When the removal of one surface atom as CCl2(g) on diamond(100)-(2×1), with one H on each dimer atom, after replacing 11.9 H per nm² by Cl (1.01 nm² cell) is calculated with HSE06//r2SCAN+rVV10 (remark: not checked against measurements; an upper bound), the minimum removal energy over the sites sampled, any ligands coming from the surface is 5.48 eV.

We ran HSE06//r2SCAN+rVV10 on the removal of one surface atom as SiF3(g) on initially bare Si(111), with adatoms and rest atoms (2×2), after adsorbing 11.7 F per nm² (1.53 nm² cell) (remark: not checked against measurements; a rebuilt layer, which a real surface needn't reach; an upper bound) and found that its minimum removal energy over the sites sampled, any ligands coming from the surface is 2.88 eV.

We ran rev-vdW-DF2//r2SCAN+rVV10 on the removal of one surface atom as CCl4(g) on initially bare 4H-SiC(11-20), after adsorbing 18.6 Cl per nm² (1.07 nm² cell) (remark: not checked against measurements; a rebuilt layer, which a real surface needn't reach; an upper bound) and found that its minimum removal energy over the sites sampled, any ligands coming from the surface is 4.89 eV.

We ran RPBE//r2SCAN+rVV10 on the removal of one surface atom as GeBr2(g) on (2×1)-reconstructed Ge(100) with one H on every dimer atom after H→Br exchange of 4.7 per nm² (1.28 nm² cell) (remark: not checked against measurements; an upper bound) and found that its minimum removal energy over the sites sampled, any ligands coming from the surface is 1.96 eV.

We ran rev-vdW-DF2//r2SCAN+rVV10 on the removal of one surface atom as Ti(g) on rearranged form of bare C54-TiSi2(001), after adsorbing 23.0 F per nm² (1.57 nm² cell) (remark: not checked against measurements; a rebuilt layer, which a real surface needn't reach; an upper bound; r2SCAN+rVV10's magnetism here may be an artefact) and found that its minimum removal energy over the sites sampled, any ligands coming from the surface is 7.10 eV.

When the removal of one surface atom as H2O(g) on tetragonal SrTiO3(001) in a reconstructed, hydroxylated SrO-terminated form with OH shared between two Sr and lattice OH, after adsorption of 6.6 HCl nm⁻² (1.21 nm² cell) is calculated with HSE06//r2SCAN+rVV10 (remark: not checked against measurements; a rebuilt layer, which a real surface needn't reach; an upper bound), the minimum removal energy over the sites sampled, any ligands coming from the surface is 0.91 eV.